V_O defect in amorphous In-Y oxide, In/Y = 5/1, mean over sites, E_F = E_CBM, vs. ½O2 by DFT-HSE06 (remark: a learned potential made the glass; not checked against measurements) => ΔE_f (charge +2) 2.85 eV
CH3O adsorbed on Ir(211) precovered with 1.6 hfac per nm², 1.82 nm² cell, hfac: hexafluoroacetylacetonate by rev-vdW-DF2 (remark: this method missed its lab check on clean surfaces) => formation energy w.r.t. CH4(g) + H2O(g) + H2(g) 0.04 eV
CH3CHI on the (110) surface of molybdenum precovered with 10.7 CO species per nm², slab cell with a surface area of 1.12 nm² by RPBE//rev-vdW-DF2 (remark: the same calculation in rev-vdW-DF2 missed its lab check on clean surfaces; the layer rearranges into a higher form than its reference, and a lower one may exist; an adsorbed state may be short-lived) => formation energy w.r.t. CH4(g) + HI(g) + H2(g) 4.66 eV
SiH2CH3 on Ni/Si-terminated NiSi(111) with 5.2 preadsorbed CH3 per nm², slab cell with a surface area of 1.16 nm² by optB88-vdW//rev-vdW-DF2 (remark: the same calculation in rev-vdW-DF2 missed its lab check on clean surfaces) => formation energy w.r.t. CH4(g) + SiH4(g) + H2(g) -0.09 eV, shift in adsorption energy vs. the clean surface (positive if weaker) 0.66 eV
hydrogen adatom on C2H5-precovered ruthenium (0001) (4.9 × 10¹⁴ C2H5 per cm²), slab cell with a surface area of 1.02 nm² by RPBE//rev-vdW-DF2 (remark: the same calculation in rev-vdW-DF2 missed its lab check on clean surfaces; the layer has a lower arrangement that the search missed; the search may have missed a lower arrangement of the layer) => formation energy referenced to gas-phase H2 -0.37 eV, shift in adsorption energy vs. the clean surface (positive if weaker) 0.10 eV
Cu(CH3CH(CH2)CH3) adsorbed on Al/Cu-terminated η2-CuAl(001) (axes b < c < a) by RPBE//rev-vdW-DF2 (remark: the same calculation in rev-vdW-DF2 missed its lab check) => formation energy (reference species: Cu(s), CH4(g), H2(g)) 3.30 eV
an O vacancy near the interface of amorphous Al2O3 on bixbyite In2O3(001), 4.1 Å into the amorphous Al2O3 from interface 2, at a site bonded to 3 Al, Fermi level at the VBM of bixbyite In2O3, against O2 molecules by HISS (remark: one site in one model; a nearby site is lower; a lower state of another sort isn't counted; not converged with the cell's size; a lower structure may be missing; not checked against measurements) => ΔE_f, charge state +2 -3.00 eV
a Ga vacancy near the interface of pseudomorphic Al0.5Ga0.5N on GaN(0001), 3.5 Å into the Al0.5Ga0.5N from interface 2, the N face, (000-1), of GaN against Al0.5Ga0.5N, at a site bonded to 4 N, Fermi level at the VBM of GaN, against α-Ga by DFT-r2SCAN (remark: one site in one model; the defect moves or rebonds away from this site; not checked against measurements) => ΔE_f, charge state +4 8.76 eV, ΔE_f, charge state +3 8.12 eV, ΔE_f, charge state +2 8.36 eV
molecule of N2 occupying an interstice in an amorphous oxide of In and Ga in the atomic ratio 1:1, relative to N2 gas with E_F at the conduction band minimum, for a void-adjacent site whose q = 0 configuration is molecular N2 with neither N metal-bound by DD-PBE0 (remark: a learned potential made the glass; not checked against measurements; without dispersion; one site in one model; includes a lasting rearrangement of the glass) => ΔE_f (charge 0) 1.27 eV
CHCHCHCHC adsorbed on Pt(111) by RPBE//rev-vdW-DF2 (remark: the same calculation in rev-vdW-DF2 missed its lab check) => formation energy (reference species: CH4(g), H2(g)) 6.66 eV
Ta(NH3)Cp2 adsorbed on N-terminated ε-TaN(10-11) by rev-vdW-DF2 (remark: this method missed its lab check) => formation energy taking Ta(s), CH4(g), NH3(g) and H2(g) as the reference states 7.27 eV
adsorbed AlH(CH3) on the aluminum-terminated (110) surface of Al3Ti already bearing 3.6 N(CH3)2 per square nanometer, slab cell with a surface area of 1.4 nm² by RPBE//rev-vdW-DF2 (remark: the same calculation in rev-vdW-DF2 missed its lab check on clean surfaces; the layer rearranges into a higher form than its reference, and a lower one may exist) => formation energy relative to Al(s) and CH4(g) 0.40 eV, shift in adsorption energy vs. the clean surface (positive if weaker) 0.24 eV
interstitial-type O defect near the boundary of non-crystalline ZrO2 on non-crystalline Al2O3, 2.7 Å into the amorphous Al2O3 from interface 1, bonded to 1 Al + 1 O at charge +2, bonded to 2 Al + 1 Zr at charge -2, Fermi level at the VBM of amorphous ZrO2, against O2 molecules by HISS (remark: one site in one model; its depth differs with its charge; not checked against measurements) => ΔE_f, charge state -2 5.76 eV
H(ads) on Rh(111) carrying 1.9 preadsorbed hfac ligands per square nanometre, 1.57 nm² cell, hfac: hexafluoroacetylacetonate by r2SCAN+rVV10//rev-vdW-DF2 (remark: the same calculation in rev-vdW-DF2 missed its lab check on clean surfaces; the slab's lower magnetic state isn't used) => formation energy referenced to gas-phase H2 -0.56 eV
interstitial-type O defect near the boundary of non-crystalline HfO2 on non-crystalline In3GaZn2O8, 0.3 Å into the amorphous In3GaZn2O8 from interface 2, bonded to 1 Hf + 1 In + 1 O at charge 0, bonded to 2 Hf + 1 In at charge -2, Fermi level at the VBM of amorphous In3GaZn2O8, against O2 molecules by DFT-HSE06 (remark: one site in one model; not converged with the cell's size; its depth differs with its charge; not checked against measurements) => ΔE_f, charge state -1 3.68 eV
SiH2CH3* on TiSi2(131) (C54 phase, Si/Ti termination, cell with a < b < c) by r2SCAN+rVV10//rev-vdW-DF2 (remark: the same calculation in rev-vdW-DF2 missed its lab check) => formation energy w.r.t. CH4(g) + SiH4(g) + H2(g) -1.40 eV
SiH2I adsorbate on a tetragonal WSi2(112) slab with Si termination and a pre-existing Si adlayer of 14.5 atoms/nm², slab cell with a surface area of 1.24 nm² by rev-vdW-DF2 (remark: this method missed its lab check on clean surfaces; an adsorbed state may be short-lived; the search may have missed a lower arrangement of the layer) => formation energy w.r.t. SiH4(g) + HI(g) + H2(g) -1.79 eV
PF adsorbed on tetragonal MoSi2(110) with mixed Mo/Si termination by r2SCAN+rVV10//rev-vdW-DF2 (remark: the same calculation in rev-vdW-DF2 missed its lab check) => formation energy w.r.t. HF(g) + PH3(g) + H2(g) -1.50 eV
AlH(CH3) adsorbed on Al-terminated γ-TiAl(110) precovered with 4.4 N(CH3)2 per nm², 1.37 nm² cell by rev-vdW-DF2 (remark: this method missed its lab check on clean surfaces; the layer rearranges into a higher form than its reference, and a lower one may exist) => formation energy relative to Al(s) and CH4(g) -0.59 eV, shift in adsorption energy vs. the clean surface (positive if weaker) -0.29 eV
near-interface interstitial H atom in the pseudomorphic Al0.25Ga0.75As-on-GaAs(001) stack, 0.1 Å into the GaAs from interface 1, bonded to 1 As + 1 Ga at charge +1, bonded to 1 Ga at charge -1, Fermi level at the VBM of GaAs, against H2 molecules by HISS (remark: one site in one model; not checked against measurements) => ΔE_f, charge state +1 0.65 eV, ΔE_f, charge state 0 2.06 eV, ΔE_f, charge state -1 2.70 eV
near-interface V_O, SiO2 on the polar faces of Al0.25Ga0.75N, 1.4 Å into the amorphous SiO2 from interface 1, the metal face, (0001), of Al0.25Ga0.75N against SiO2, at a site bonded to 1 Ga + 2 Si, Fermi level at the VBM of Al0.25Ga0.75N, against O2 molecules by DFT-r2SCAN (remark: one site in one model; includes a wider rearrangement of the stack; the carrier is trapped on other atoms nearby; not converged with the cell's size; not checked against measurements) => ΔE_f, charge state +1 2.89 eV
SiCl3 on Si-terminated NiSi2(111) with 15.6 Ni atoms per nm² preadsorbed, slab cell with a surface area of 1.15 nm² by r2SCAN+rVV10//rev-vdW-DF2 (remark: the same calculation in rev-vdW-DF2 missed its lab check on clean surfaces) => formation energy w.r.t. HCl(g) + SiH4(g) + H2(g) -4.39 eV, shift in adsorption energy vs. the clean surface (positive if weaker) -0.89 eV
Al-site Ga near the a-Al2O3/a-InGaZn4O7 interface, 1.8 Å into the amorphous Al2O3 from interface 2, at a site bonded to 5 O, Fermi level at the VBM of amorphous InGaZn4O7, against α-Ga and fcc Al by HISS (remark: one site in one model; not converged with the cell's size; a hybrid's energy for a metal is a doubtful reference; not checked against measurements) => ΔE_f, charge state +2 0.84 eV
fluorine interstitial (F_i) in low-density amorphous InGaZnO4, density 4.75 g/cc, site where it relaxes to a fluoride ion in the -1 charge state, F coordinated to Zn (1.93 Å) and In (2.25 Å), Fermi level at the CBM, relative to ½F2 by DFT-HSE06 (remark: a learned potential made the glass; not checked against measurements; one site in one model) => ΔE_f (charge -1) -3.76 eV
Ga-site Hf near the a-Al2O3/a-InGaZnO4 interface, 0.4 Å into the amorphous InGaZnO4 from interface 2, at a site bonded to 5 O, Fermi level at the VBM of amorphous InGaZnO4, against hcp Hf and α-Ga by DFT-HSE06 (remark: one site in one model; a hybrid's energy for a metal is a doubtful reference; not checked against measurements) => ΔE_f, charge state +1 -7.47 eV
CH2C(C)O adsorbed on Al/Ru-terminated RuAl(110) by RPBE//rev-vdW-DF2 (remark: the same calculation in rev-vdW-DF2 missed its lab check) => formation energy w.r.t. CH4(g) + H2O(g) + H2(g) 4.54 eV
vacant As site near the boundary between Al2O3 and In0.5Ga0.5As(110), 3.1 Å into the In0.5Ga0.5As from interface 1, the upper (110) face of In0.5Ga0.5As against Al2O3, at a site bonded to 2 Ga + 2 In, Fermi level at the VBM of In0.5Ga0.5As, against grey As by DFT-r2SCAN (remark: one site in one model; includes a wider rearrangement of the stack; not converged with the cell's size; not checked against measurements) => ΔE_f, charge state -1 2.33 eV, ΔE_f, charge state -2 2.88 eV, ΔE_f, charge state -3 3.64 eV
an Al vacancy near the interface of Si3N4 on the polar faces of Al0.25Ga0.75N, 5.8 Å into the Al0.25Ga0.75N from interface 1, the metal face, (0001), of Al0.25Ga0.75N against Si3N4, at a site bonded to 4 N, Fermi level at the VBM of Al0.25Ga0.75N, against fcc Al by HISS (remark: one site in one model; a hybrid's energy for a metal is a doubtful reference; not checked against measurements) => ΔE_f, charge state 0 10.03 eV, ΔE_f, charge state -1 11.88 eV, ΔE_f, charge state -2 14.03 eV
interstitial-type H defect near the boundary of non-crystalline La2O3 on non-crystalline SiO2, z = 1.8 Å into a-La2O3 (z = 0 at interface 2), nearest bonded atoms 1 O at q = +1 and 3 La at q = -1, ε_F = ε_VBM of a-La2O3, μ set by molecular H2 by DFT-HSE06 (remark: one site in one model; includes a wider rearrangement of the stack; not converged with the cell's size; not checked against measurements) => ΔE_f, charge state +1 -2.95 eV
an O vacancy near the interface of amorphous Al2O3 on ZnO(11-20), 1.7 Å into the amorphous Al2O3 from interface 1, at a site bonded to 3 Al, Fermi level at the VBM of ZnO, against O2 molecules by DFT-r2SCAN (remark: one site in one model; a nearby site is lower; a lower state of another sort isn't counted; a lower structure may be missing; not checked against measurements) => ΔE_f, charge state +2 1.83 eV
SiIN(CH3)2 on the Si/Ti-terminated (0001) surface of Ti5Si3 by rev-vdW-DF2 (remark: this method missed its lab check; the program warned about an electronic state) => E_f vs. CH4(g), NH3(g), SiH4(g), HI(g) and H2(g) -1.97 eV
V_O in amorphous In-Si-Zn-O (In:Si:Zn = 3:1:2 at. ratio), mean over sites, E_F = E_CBM, vs. ½O2 by HISS (remark: a learned potential made the glass; not checked against measurements; some of its traps are shallow in r2SCAN, and may ionise in a larger cell) => ΔE_f (charge 0) 3.83 eV